First-principles data

Formula; Case; Method; Remark; Smallest bonded O–Al distance [Å]; Longest O-Al bond distance [Å]; Bond length between surface O and adsorbate Ga [Å]
surface-hydroxylated (0001) α-Al2O3 (areal density of bridging OH = 15.3 nm⁻²); "surface O atom (bonded to 2 Al, and to Ga of the adsorbate; level with the adsorbate-free surface's top heavy atom; one of 2 alike) beside the adsorbed product of the step O-H* + O-GaEt2* → (O)2GaEt* + C2H6 (earlier: GaEt3 binds at O-H and loses Et as C2H6), coverage 0.73 per nm²"; r²SCAN+rVV10; the product may have lower forms; 1.76; 1.86; 1.79